Task: estimate the r2SCAN meta-GGA result for F4K3Tl [Pm-3m].
Answer: energy of formation -2.65 eV/atom

Q: What does r2SCAN meta-GGA give for SeTe2Tl2 [Pnma]?
A: The volume is 33.9 Å³/atom.